Computed values

When the C_{Si}-C_{N} complex in β-silicon nitride in P6₃/m (q = +2, point group C1, approximately Cs) is calculated with HSE06 at r2SCAN's lattice, the average C–N bond length (2 bonds) for the defect C atom closer to its nearest N is 1.365 Å and the length of the C-N bond (the defect's 3rd shortest) is 1.437 Å.
We ran HSE06 on the C_{N}-C_{B} complex in h-boron nitride in P6₃/mmc (at the experimental lattice constants, +1 charge state, C_2v symmetry) and found that its average interatomic distance between the defect's C nearest to N and its 2 neighbouring N atoms is 1.364 Å and its carbon–carbon bond distance in the defect centre is 1.432 Å.